Q: What does HSE06 (relaxed in HSE06) give for Cl on O's site in amorphous In-Ga-Zn oxide (In:Ga:Zn = 1:4:1) (at an O site originally bonded to Ga at 1.82 Å, Zn at 1.96 Å, In at 2.08 Å, Fermi level at the conduction band minimum, against ½Cl2 and ½O2) (remark: a learned potential made the glass; not checked against measurements; one site in one model)?
A: The energy required to form the defect in charge state +1 is 2.22 eV.

Q: What does rev-vdW-DF2 give for Mg in place of one Nb atom 2.2 Å below the Nb(110) surface?
A: The z(Mg) − z(top atoms of clean surface) is -2.25 Å, the Mg displacement from the ideal lattice site is 0.01 Å, the distance from the magnesium atom to its nearest niobium neighbor is 2.87 Å, the Bader charge of the magnesium atom is 1.43 e and the greatest distance moved by a host atom is 0.10 Å.

Task: estimate the transition-state theory on HSE06-D3(BJ)//r2SCAN+rVV10 result for the reaction H* + H* → H2(g) (recombinative desorption; both atoms leave one Ge atom) with both atoms from the first of two neighbouring top atoms that aren't dimerised (GeH-H and SnH-H) on H-covered Ge(001)-2×1 (2.56 nm² surface cell) (remark: r2SCAN+rVV10 missed its lab check on barriers).
Answer: log10(k/s⁻¹) at 300 °C -0.9, log10(k/s⁻¹) at 400 °C 1.3 and log10(k/s⁻¹) at 500 °C 2.9

Q: What does transition-state theory on HSE06-D3(BJ)//r2SCAN+rVV10 give for the reaction O-H* + HfCp(NMe2)3 → O-Hf(C5H5)(NMe2)2* + HNMe2 (HfCp(NMe2)3 = (cyclopentadienyl)tris(dimethylamido)hafnium) at a full inhibitor layer of pyrrole (bound by pyrrole + OH* → C4H4N* + H2O; 3.3 per nm²), less one molecule per cell, on amorphous HfO2 with 6.7 OH per nm² (1.19 nm² cell, gas at 10 Pa) (remark: not checked against measurements; an unconfirmed saddle; one patch of a glass that a learned potential made; with estimated vibrations)?
A: The lg(k/s⁻¹) for the reaction starting from the adsorbed state, 250 °C is -3.4.

Q: What does DFT (r2SCAN) give for an O atom (bonded to 3 In and 1 Zn; 3.66 Å from the defect) at interstitial H (charge +1; as a hydroxyl; nearest metals In at 2.6 Å, In at 2.6 Å, Ga at 2.7 Å, In at 3.1 Å and Zn at 3.2 Å) in amorphous 10:1:1 indium-gallium-zinc oxide (remark: not checked against measurements; a learned potential made the glass; without the cell's charged background, about 0.2 eV higher per unit of positive charge; with the core hole its sign may differ)?
A: The initial-state O 1s core-level binding energy shift relative to the O average in the defect-free film is 0.42 eV and the defect-induced initial-state shift in the O 1s binding energy of the same atom is 0.06 eV.

Task: estimate the HSE06 on r2SCAN geometries result for a single Be atom inserted into an amorphous SiCN:H network with 39 at.% H (in the 0 charge state, mean over the most stable site of each cell) (remark: not checked against measurements; the glass is a bond-switching model).
Answer: formation energy with μ_Be set to the energy of an isolated Be atom -3.81 eV

Q: What does PBEsol ΔSCF on r2SCAN+rVV10 geometries give for a C atom (in C5H10O2; bonded to 4 C) of reacted tBuCOOH (turned into C6H13O2 (with CH3 from the slab, on Si)) on amorphous SiO2 with a surface Si-CH3 density of 4.1 nm⁻² (adsorbate coverage of 0.69 per nm²) (remark: its lab check passed, but had no case like this; one small patch, and a learned potential made the glass; other products may be lower)?
A: The EB(C 1s) (adsorbate-free surface E_vac = 0, calibrated to one experimental line) is 290.06 eV.

Task: estimate the r2SCAN+rVV10 result for w-AlN:La with La at 16.7% of cation sites ((0001) film, +2% biaxial strain, one Al40La8N48 SQS) (remark: not checked against measurements).
Answer: lattice parameter a 3.310 Å and lattice constant c 5.121 Å

Task: estimate the ωB97X-D3(BJ) result for gaseous WF(OH)⁻ (quartet, anion of: fluoro(hydroxo)tungsten).
Answer: W-F internuclear distance 1.962 Å, W-O internuclear distance 1.960 Å and ∠F–W–O 177 degrees

Task: estimate the r2SCAN-D4//ωB97X-D3(BJ) result for the gas-phase dissociative electron attachment e⁻ + HfCpMe2 → HfMe2 + Cp⁻ (remark: not checked against measurements; the spin-orbit correction may lower a closed shell slightly too much).
Answer: thermodynamic threshold energy at 0 K 2.73 eV

Task: estimate the transition-state theory on optB88-vdW//r2SCAN+rVV10 result for the reaction [C5H9O2]* + Mo(CO)6 → [C5H9O2]Mo(CO)5* + CO at a full inhibitor layer of pivalic acid (bound by tBuCOOH + NH2* → C5H9O2* + NH3; 3.4 per nm²) on a-Si3N4 with an areal density of 4.3 per nm² for NH2 and 4.3 per nm² for NH (surface cell area 1.16 nm², p = 10 Pa) (remark: not checked against measurements; from a constrained structure, not a true saddle; its edge-sharing tetrahedra may be unusually reactive; one patch of a glass that a learned potential made; the slab has a lower form; with estimated vibrations).
Answer: log10(r_net / s⁻¹) per site at 150 °C, competing reactions neglected -16.0, log10(r_net / s⁻¹) per site at 250 °C, competing reactions neglected -13.0 and log10(r_net / s⁻¹) per site at 350 °C, competing reactions neglected -10.9

Task: estimate the r2SCAN-D4//ωB97X-D3(BJ) result for the loss of O⁻ from RuOCl3 on gas-phase electron attachment to leave neutral RuCl3 (remark: not checked against measurements).
Answer: thermodynamic threshold energy at 0 K 3.02 eV

Task: estimate the DFT (r2SCAN) result for interstitial Rh in amorphous HfSiO4 (net charge 0, mean of the cells) (remark: a learned potential made the glass).
Answer: Bader charge of rhodium (Rh) at the beginning of the diffusion hop 0.19 e, total magnetisation at the starting point of the migration path 1 μ_B, nearest-neighbour distance of Rh in the initial state of migration 2.14 Å and E_strain of the glass (initial state of migration) 1.15 eV

Q: What does r2SCAN+rVV10 give for a parallel bilayer of MoS2 in AbA BcB stacking (at -1% biaxial strain, sites lettered from the bottom, anions in capitals) (remark: not checked against measurements)?
A: The VBM at Γ relative to the vacuum level above is -5.809 eV, the layer 1 contribution to the VBM (layers counted from the bottom) is 47 %, the layer 2 contribution to the VBM (layers counted from the bottom) is 53 %, the E_CBM(0.53 Γ→K) − E_vac (top side) is -4.292 eV, the contribution of layer 1 from the bottom to the conduction band minimum is 59 % and the contribution of layer 2 from the bottom to the conduction band minimum is 41 %.

Q: What does DFT (r2SCAN) give for a Ga atom (neighbours O at 1.80, 1.83 and 1.84 Å; nearest metal Ga at 2.59 Å; 1.89 Å from the defect) at an O vacancy holding one H (charge 0; as H on metal; the missing O was bonded to 3 Ga; nearest metals Ga at 1.9 Å, Ga at 1.9 Å, Ga at 2.0 Å, Ga at 3.6 Å and Zn at 3.7 Å) in amorphous GaZnO_x (Ga/Zn = 5/1) (remark: not checked against measurements; a learned potential made the glass; this method's Ga and In couplings were 30 to 70% too small in two measured radicals; the isotropic part lacks core polarization; this form is never the stable one in HSE06)?
A: The a_iso for ⁶⁹Ga is 1194 MHz, the smallest-magnitude ⁶⁹Ga A-tensor principal value is 1139 MHz, the ⁶⁹Ga hyperfine coupling Ayy (intermediate-magnitude principal value) is 1142 MHz and the gallium-69 principal hyperfine parameter A of largest magnitude is 1302 MHz.

Q: What does LDA on r2SCAN+rVV10 geometries give for a free-standing (001) film of 6 cation layers cut from monoclinic (P21/c) HfO2 (2×1 cell, bare, doped with 2 Gd for Hf and 1 O vacancy per 53 Å² cell, dopants in the second cation layer) (remark: not checked against measurements; includes a move of the O vacancy to the surface)?
A: The dopant formation energy with bixbyite Gd2O3 as source and monoclinic HfO2 as sink is 0.217 eV per Gd and the change in E_vac(dopant side) − E_vac(far side) due to doping is -1.03 eV.

Task: estimate the CCSD(T)//ωB97X-D3(BJ) result for the unimolecular decomposition of PbF4(g) to PbF3(g) and F(g) (remark: not checked against measurements).
Answer: 0 K bond dissociation energy 3.20 eV

Q: What does LC-ωPBE-D3(BJ)/SMD//B3LYP-D4 with no outer waters and a literature proton hydration energy give for the aqueous equilibrium [CrO2(OH)2] + Cl⁻ + H⁺ ⇌ [CrO2Cl(OH)] + H2O (remark: not checked against measurements, and ωB97M-V/SMD's mean absolute error on binding constants is 8.1 log units)?
A: The logarithmic equilibrium constant log K at 25 °C is 4.8.

Task: estimate the transition-state theory on r2SCAN-D4//PBE0-D3(BJ) with Lindemann falloff result for the gas-phase reaction Al(C2H5)2(EtCp) → AlH(C2H5)(EtCp) + C2H4 (remark: the same calculation in ωB97M-V missed its lab check on main-group rates).
Answer: base-10 logarithm of the reaction rate constant in s⁻¹ at 300 °C in N2 at 100 Pa -0.2

Q: What does hybrid DFT (HSE06) give for amorphous indium zinc oxide (1:3 In:Zn) with one O replaced by N (remark: a learned potential made the glass; not checked against measurements, and a related check on crystals missed)?
A: The standard deviation of the (+1/-1) charge transition level over sites is 0.32 eV and the width (standard deviation) of the distribution over sites of VBM-referenced (+1/-1) transition levels is 0.34 eV.

Task: estimate the ωB97X-D3(BJ) result for the reactant complex of the gas-phase reaction CH3C(O)OH + Si(OH)3(Si(OH)3) → SiH(OH)3 + Si(OH)3(OC(O)(CH3)) (singlet; second reactant: a molecular model of an oxygen vacancy, which is an Si-Si bond; surface modeled: silica).
Answer: entropy relative to the separated reactants at 298 K and 1 bar -173.0 J/(mol K) and net Hirshfeld charge on the first reactant moiety 0.04 e

Q: What does DFT (LDA) give for o-ZrO2 (Pca2₁, polar) with 3.12% of O sites vacant and uncompensated (Zr32O62 supercell, +2% biaxial strain in the (111) film plane, monodomain, long axis in direction 1 and fluorite-referenced polarization in direction 3) (remark: not checked against measurements)?
A: The e33 is -1.94 C m⁻², the e31 is -1.48 C m⁻², the e32 is -1.72 C m⁻², the e15 is -0.26 C m⁻² and the e24 is 0.80 C m⁻².

Q: What does r2SCAN+rVV10//rev-vdW-DF2 give for the reaction CH3C(O)2CHC(CH3)O* → CH3C(CH)O* + CH3C(O)O* on Ir(211) (remark: the same calculation in rev-vdW-DF2 missed its lab check)?
A: The activation barrier relative to the adsorbed reactant is 0.28 eV.

Task: estimate the RPBE on rescaled rev-vdW-DF2 geometries result for a single Ti-for-Si substitution in the terminating Ni/Si plane of NiSi(111) (lattice constants ordered b < a < c) (remark: the same calculation in rev-vdW-DF2 missed its lab check on pure metals).
Answer: substitution energy E_sub (Ti on the Si site, elemental solid reference states) 0.15 eV and energy of the impurity at this site relative to the same kind of site 4.9 Å deep (negative means more stable here) -0.35 eV

Q: What does r2SCAN+rVV10 give for an unsupported 5-cation-layer (111) slab cleaved from ferroelectric o-ZrO2 (Pca21) (polar direction [001], 1×2 periodicity, OH⁻/H⁺ adsorbed on the positive/negative surface, 3 of each ion per 92 Å² cell) (remark: not checked against measurements)?
A: The average bond length d_avg of O coordinated to 2 metal atoms at the surface with negative polarization charge is 2.01 Å, the mean QTAIM charge of O coordinated by 2 cations at the negative-polarization surface is -1.28 e, the average bond length d_avg of O coordinated to 3 metal atoms at the surface with negative polarization charge is 2.16 Å, the mean QTAIM charge of O coordinated by 3 cations at the negative-polarization surface is -1.34 e, the average bond length d_avg of O coordinated to 4 metal atoms at the surface with negative polarization charge is 2.19 Å and the mean QTAIM charge of O coordinated by 4 cations at the negative-polarization surface is -1.34 e.

Q: What does CCSD(T)//ωB97X-D3(BJ) give for the unimolecular decomposition of SnF3(NH2)(g) to SnF2(NH2)(g) and F(g) (remark: not checked against measurements)?
A: The 0 K bond dissociation energy is 4.78 eV.

Q: What does B2GP-PLYP-D3(BJ)//ωB97X-D3(BJ) give for gaseous SeMe(SMe) (name: (methanethiolato)(methyl)selenium) (remark: not checked against measurements)?
A: The ionisation energy (vertical) is 8.59 eV, the adiabatic ionization energy is 7.80 eV, the electron affinity (adiabatic) is 0.37 eV and the anion VDE is 1.65 eV.

Task: estimate the DD-PBE0 result for a-In-Ga-Zn-O (In:Ga:Zn = 1:1:4) containing an F_i defect (fluoride site at q = -1, bond lengths F–Zn 2.06 and 2.48 Å, F–In 2.16 Å, EF at the CBM, referenced to ½F2) (remark: a learned potential made the glass; not checked against measurements; one site in one model).
Answer: energy required to form the defect in charge state -1 -3.84 eV

Q: What does optB88-vdW//rev-vdW-DF2 give for the reaction CHNC(CH3)NC* + O* → CNC(CH3)NC* + OH* on Co(0001) (remark: the same calculation in rev-vdW-DF2 missed its lab check)?
A: The activation barrier with respect to the separately adsorbed reactants is 1.13 eV.

Task: estimate the DD-PBE0 on HSE06 geometries result for the H_i-H_i complex in hafnon (hafnium(IV) silicate) (charge -1, spin 1/2, about C2 symmetry, nucleus: Si with 4 O at 1.63 to 1.64 Å, 2.22 Å from the atom with the most spin, mean of 2 alike) (remark: this charge is never the stable one; the isotropic part lacks core polarization).
Answer: isotropic hyperfine constant a(²⁹Si) 8.35 MHz and axial spin-dipolar term b of the ²⁹Si A-tensor (A∥ = a_iso + 2b) -0.91 MHz

Q: What does r2SCAN+rVV10 give for the reaction SnCl4(g) → SnCl3* + Cl* (dissociative adsorption) at two neighbouring top atoms (bare Si and bare Si) on otherwise H-passivated Si(111) surface (1.15 nm² surface cell)?
A: The new Sn-Si bond length in the product is 2.61 Å and the new Cl-Si bond length in the product is 2.08 Å.

Task: estimate the DFT (r2SCAN) result for hydrogen interstitial (H_i) in amorphous Sn-Zn oxide with Sn:Zn = 1:2 (+1 charge, hydroxyl H on an O linked to Zn at 1.94, 2.04 Å and Sn at 2.39 Å, next O at 1.64 Å from H) (remark: a learned potential made the glass; this method's wavenumbers just missed their lab check).
Answer: harmonic O-H stretching frequency 3059 1/cm, O-H bond length 0.995 Å and q_Bader(H) 0.61 e